GW (G0W0@r2SCAN) run on PdRb2H2 (space group I4/mmm) finished: computed smallest valence-to-conduction band gap at the same k-point = 2.167 eV
r2SCAN run on CdZn3S3Se (space group Pma2), neutral Zn vacancy (next to 3 S and 1 Se), 32-atom cell, from the pure elements finished: defect formation energy = 4.26 eV